crystal, system, functional, remark, result
bare Si(100) slab with p(2×2) dimer buckling, "O atom (bonded to S, and to Si of the surface; one of 2 alike) of intact adsorbed SO2, surface concentration Γ = 0.85 nm⁻²", HSE06 ΔSCF on r2SCAN+rVV10 geometries, "its lab check passed, but had no case like this", "E_B(O 1s) (adsorbate-free surface E_vac = 0, calibrated to one experimental line) 536.69 eV"
InGaZnO4 in the amorphous phase, "Ga atom (bonded to 5 O; 3.91 Å from the defect) at an O vacancy holding one H (charge +1; as H on metal; the missing O was bonded to 3 In and 1 Zn; nearest metals Zn at 1.8 Å, In at 2.2 Å, In at 2.3 Å, In at 2.5 Å and Zn at 3.0 Å)", LAK on r2SCAN geometries, such values missed their lab check; a learned potential made the glass, ⁷¹Ga NMR quadrupolar coupling parameter C_Q 11.1 MHz